Compound & Symmetry & System & Functional & Remark & Result \\
\hline
Hf-Zn-Sn compound Hf$_4$Zn$_2$Sn$_5$ & P2/m & - & r2SCAN & - & density of electronic states g(E) within roughly 0.4 eV on either side of the Fermi level 0.524 states/eV per atom \\
LiInGeSe$_4$ & I-4 & - & HSE06 & - & theoretical smallest direct gap 2.566 eV; hole effective mass m$_h$* harmonically averaged over directions 0.493 mₑ \\
C$_2$H$_6$Zn & P2$_1$/c & - & HSE06+D3 & - & theoretical electronic band gap 5.46 eV \\
Ba$_4$O$_2$TeSe & Amm2 & - & PBEsol & - & theoretical electronic band gap 1.58 eV \\
Mn3Al & P63/mmc & on the lattice of Mn3Ga & LDA & - & density of electronic states g(E) within roughly 0.2 eV on either side of the Fermi level 1.478 states/eV per atom; spin polarization around the Fermi energy 13.55 %; highest spin magnetic moment among all atomic sites 0.460 μB \\
HfNi2Si2 & I4/mmm & - & vdW-DF2 & - & V/N 14.4 A^3/atom \\
Sn6Ge7Si3 & Pm & - & SevenNet-l3i5 (machine-learned potential) & - & formation energy from the elements 0.07 eV atom⁻¹ \\
C$_{14}$H$_{24}$Sn$_2$ & C2/m & - & r²SCAN+rVV10 & - & formation energy from the elements -0.03 eV atom⁻¹ \\
tungsten cobalt nickel germanide WCoNi$_2$Ge$_2$ & P4mm & - & PBEsol+DMFT & - & max. long-lived d moment (PM state) 0.745 μB; highest instantaneous on-site magnetic moment of the d electrons 1.554 μB; quasiparticle mass renormalisation 1.687 \\
C$_{12}$H$_{11}$Cl$_3$CoN$_6$ & P-1 & at 1 GPa & r²SCAN+D3(BJ) & without LO-TO splitting & top zone-centre optical mode 3409 cm⁻¹ \\
Ti$_2$PSn & P6$_3$/mmc & - & RPA@r²SCAN & - & formation energy from the elements -0.81 eV atom⁻¹ \\
In5AsAlP7 & R3m & -2% biaxial strain in the (0001) plane & r2SCAN & - & density of electronic states g(E) within roughly 0.4 eV on either side of the Fermi level 0.167 states/eV per atom; strain energy E$_s$ 9.953 meV/atom; average in-plane stress (tensile positive) -3.293 GPa \\
Nb2RuAl3 & P63/mmc & - & HISS & - & V/N 15.2 A^3/atom \\
HHgOF & Pmn2$_1$ & - & r²SCAN-L & doubtful & hole effective mass m$_h$* harmonically averaged over directions 1.453 mₑ \\
Ir-Co-Pb compound IrCoPb$_2$ & P4/mmm & - & r2SCAN & - & formation energy from the elements 0.57 eV atom⁻¹ \\
InAlSb2 & P-4m2 & at 2 GPa & PBE0@PBE & - & theoretical smallest direct gap 1.982 eV \\